When SiClF$_{2}$ adsorbed on the Si-terminated NbSi$_{2}$(10$\bar{1}$2) surface is calculated with rev-vdW-DF2, the shortest Si–Nb bond length between adsorbate and surface is 2.60 Å, the shortest Cl–Nb bond length between adsorbate and surface is 2.85 Å, the intramolecular F–Si bond length of the adsorbed species is 1.62 Å and the intramolecular Si–Cl bond length of the adsorbed species is 2.22 Å.